{"compound": "Al3Pd2NiY3", "space_group": "P-6, #174", "method": "PBEsol", "ΔHf [eV/atom]": -0.78}